YIr/CdZnTe<sub>2</sub>(110) by r²SCAN with HSE06 band edges (remark: this method failed its lab check) → φ<sub>Bn</sub> 0.28 eV, φ<sub>Bp</sub> 1.19 eV
cubic YSb(100) on top of orthorhombic Zn<sub>2</sub>SnO<sub>4</sub>(001) [spinel (100)] by r²SCAN+rVV10 with HSE06 band edges (remark: this method failed a lab check: a barrier's change between two metals on one substrate) → φ<sub>Bn</sub> 0.10 eV, φ<sub>Bp</sub> 2.71 eV
orthorhombic Co<sub>2</sub>Si(100) on top of SiO<sub>2</sub>(001) [P4<sub>1</sub>2<sub>1</sub>2] by r²SCAN+rVV10 with HSE06 band edges (remark: this method failed a lab check: a barrier's change between two metals on one substrate) → φ<sub>Bn</sub> 3.65 eV, φ<sub>Bp</sub> 3.90 eV
LaO<sub>1.29</sub>N<sub>0.14</sub>/InGaAs<sub>2</sub> interface by r²SCAN with hybrid band edges (remark: a learned potential made the glass; this method failed its lab check) → conduction-edge offset (LaO1.29N0.14 relative to InGaAs2) 2.419 eV, valence-edge offset (hole barrier) 0.979 eV
rhombohedral Bi(0001) on top of cubic ScN(100) by r²SCAN+rVV10 with HSE06 band edges (remark: this method failed a lab check: a barrier's change between two metals on one substrate) → φ<sub>Bn</sub> 0.23 eV, φ<sub>Bp</sub> 0.69 eV
cubic MgAg(110) on top of cubic ZnSe(110) by r²SCAN+rVV10 with HSE06 band edges (remark: this method failed a lab check: a barrier's change between two metals on one substrate) → φ<sub>Bn</sub> 0.72 eV, φ<sub>Bp</sub> 1.62 eV
cubic ZrRu(100) on top of zinc-blende ZnTe(110) by r²SCAN+rVV10 with HSE06 band edges (remark: this method failed a lab check: a barrier's change between two metals on one substrate) → φ<sub>Bn</sub> 1.52 eV, φ<sub>Bp</sub> 0.52 eV
cubic LuPd(110) on top of monoclinic As<sub>2</sub>Se<sub>3</sub>(010) by r²SCAN+rVV10 with HSE06 band edges (remark: this method failed a lab check: a barrier's change between two metals on one substrate) → φ<sub>Bn</sub> 1.07 eV, φ<sub>Bp</sub> 0.90 eV
kagome CoSn(0001) on top of rhombohedral ZnTiO<sub>3</sub>(0001) by r²SCAN+rVV10 with HSE06 band edges (remark: this method failed a lab check: a barrier's change between two metals on one substrate) → φ<sub>Bn</sub> 2.11 eV, φ<sub>Bp</sub> 2.65 eV
CuZn(110) on HfO2(−111) (baddeleyite structure) by r²SCAN+rVV10 with HSE06 band edges → φ<sub>Bn</sub> 2.00 eV
ErSi/ZnO(10-10) by r²SCAN with HSE06 band edges (remark: this method failed its lab check; 4f levels left out) → φ<sub>Bn</sub> -0.32 eV, φ<sub>Bp</sub> 2.82 eV
Cu(111)/NaTaO<sub>3</sub>(120) by r²SCAN+rVV10 with HSE06 band edges → φ<sub>Bn</sub> 0.20 eV